Simulation summary

At the GFN1-xTB (tight binding) level, wurtzite GaAs (-2.4% [1-100] uniaxial strain) shows a lowest optical phonon at the zone centre (negative if imaginary) of 45.08 cm⁻¹.

According to MACE-MPA-0 (machine-learned potential), IrCoCu2Al4 (Cmm2) has a shear modulus (Hill average) of 90.19 GPa and a Young's modulus (Hill average) of 230.4 GPa.

At the MACE-MPA-0 (machine-learned potential) level, low quartz (SiO2) (+2% [0001] uniaxial strain) shows an energy relative to the unstrained cell of 1.504 meV/atom and a uniaxial stress, positive in tension of 1.806 GPa.

According to PBE+D3(BJ), InPS2Te2 (C2) has a lattice constant a of 8.575 Å, a lattice constant c of 5.727 Å, a density of 4.394 g/cm³, a mean distance to the nearest neighbour of 2.307 Å, a β of the conventional cell of 131.3 ° and a shortest distance from Te to its first shell of neighbours of 2.515 Å.